{"compound": "orthorhombic MgHg₃Se₂Te₂", "space_group": "Cmmm", "method": "r2SCAN meta-GGA", "mass density [g/cc]": 8.342, "mean NN distance [Å]": 2.845, "lattice parameter a [Å]": 8.380, "unit cell dimension b [Å]": 11.73, "unit cell dimension c [Å]": 4.208, "average Hg-site bond length (6 nearest neighbors) [Å]": 2.985}
{"compound": "NiAuIn", "space_group": "Imma", "system": "-0.8% uniaxial strain along [010]", "method": "DFT (PBEsol)", "calculated VBM–CBM gap [eV]": 0.00}
{"compound": "LaAuSe", "space_group": "P4/nmm", "method": "MS2", "calculated VBM–CBM gap [eV]": 0.23}
{"compound": "hexagonal MgHfTe₂", "space_group": "P6₃/mmc", "method": "DFT (PBEsol)", "volume per atom [Å^3/atom]": 24.3}
{"compound": "hexagonal Mn₄GaC₂As", "space_group": "P6̄m2", "system": "at 4.5 GPa", "method": "mTASK", "optical reflectance for 589 nm light [%]": 55.15, "refractive index at 589 nm": 2.554, "k (589 nm)": 3.186, "refractive index at 193 nm": 2.031, "k (193 nm)": 2.504}
{"compound": "cubic Rb₂InBiBr₆", "space_group": "Fm3̄m", "system": "on the lattice of Rb2InBiI6", "method": "evGW0@r2SCAN", "calculated minimum direct energy gap [eV]": 3.446, "median energy of optical excitations [eV]": 6.295}
{"compound": "tetragonal HfVO₄", "space_group": "I4₁md", "system": "+1% uniaxial strain along [100]", "method": "r2SCAN meta-GGA", "unit cell dimension c [Å]": 6.063, "mass density [g/cc]": 7.252, "mean NN distance [Å]": 1.939, "minimum distance from V to its nearest neighbors [Å]": 1.905, "maximum distance from V to its first-shell neighbors [Å]": 2.030, "average lateral strain [%]": -0.127}
{"compound": "Ga3AlN4", "space_group": "P3m1", "method": "GLLB-SC", "hole effective mass mh* harmonically averaged over directions [m_e]": 0.683}